Simulation summary

orthorhombic ScGa2N3 in Imm2, #44 | PBEsol (remark: doubtful) | direction-averaged hole mass m_h (harmonic mean): 1.958 m_0
GaAlSSe2 in Cc | r2SCAN+rVV10 | direction-averaged hole mass m_h (harmonic mean): 0.623 m_0
vacancy-ordered double perovskite cesium zirconium bromide in Fm-3m, #225 | TM (remark: doubtful) | direction-averaged hole mass m_h (harmonic mean): 1.225 m_0
rhombohedral VCr3S6 in R-3, #148 | r2SCAN+rVV10 (remark: not the ground state) | direction-averaged hole mass m_h (harmonic mean): 1.005 m_0 | max. atomic spin moment m_s: 2.918 μ_B
cubic Sr2AuP in Fm-3m, #225 | PBEsol | direction-averaged hole mass m_h (harmonic mean): 0.151 m_0 | arithmetic mean of the Voigt and Reuss shear moduli: 30.57 GPa | polycrystalline Young's modulus (Hill): 76.46 GPa | single-crystal elastic constant C11: 108.8 GPa | single-crystal elastic constant C12: 22.22 GPa
trigonal Ba3As6N8O6 in P-3, #147 | LDA (remark: doubtful) | direction-averaged hole mass m_h (harmonic mean): 2.071 m_0
CaAu2GeS2Se2 in C2 | r2SCAN | direction-averaged hole mass m_h (harmonic mean): 0.656 m_0
Ra2YPO6 in Fm-3m | PBEsol (remark: doubtful) | direction-averaged hole mass m_h (harmonic mean): 2.230 m_0
monoclinic LaBiInS4Cl in Cm, #8 | r2SCAN+D3(BJ)-ATM | direction-averaged hole mass m_h (harmonic mean): 1.207 m_0
Cd5ZnTe3SSe2 in Cm | LDA (remark: doubtful: the gap is so narrow that the bands may be inverted) | direction-averaged hole mass m_h (harmonic mean): 0.115 m_0
monoclinic KZrAsO5 in C2/c, #15 | PBEsol (remark: doubtful) | direction-averaged hole mass m_h (harmonic mean): 0.772 m_0
tetragonal SrAgSCl in P4/nmm, #129 | PBEsol | direction-averaged hole mass m_h (harmonic mean): 0.807 m_0 | arithmetic mean of the Voigt and Reuss shear moduli: 18.70 GPa | polycrystalline Young's modulus (Hill): 49.70 GPa | single-crystal elastic constant C11: 79.49 GPa | single-crystal elastic constant C12: 32.27 GPa
Sr3CaO4 in Cmmm | MS-PBEl | direction-averaged hole mass m_h (harmonic mean): 0.904 m_0
orthorhombic HfTi2FeOs2Al6 in Imm2, #44 | LAK (remark: doubtful) | direction-averaged hole mass m_h (harmonic mean): 0.653 m_0
trigonal CsNa2ScP2O8 in P-3m1, #164 | PBEsol (remark: doubtful) | direction-averaged hole mass m_h (harmonic mean): 2.519 m_0
monoclinic ordered Cd0.5Zn0.5AlInO4 in Cm, #8 | r2SCAN+rVV10 (remark: doubtful) | direction-averaged hole mass m_h (harmonic mean): 1.464 m_0